DFT results

Crystal  Case  Theory  Remark  Quadrupole coupling C_Q of ¹⁷O [MHz]
a-InGaZnO4 at a low density of 5.53 g/cm³  O atom (bonded to 4 In at 2.20 to 2.23 Å), defect-free, quenched sample 5  r2SCAN with semicore states  such values missed their lab check; a learned potential made the glass  -1.67
amorphous In-Ga-Zn oxide (In:Ga:Zn = 10:1:1)  O atom (bonded to 3 In at 2.08 to 2.11 Å), defect-free, quenched sample 4  LAK on r2SCAN geometries  such values missed their lab check; a learned potential made the glass  4.48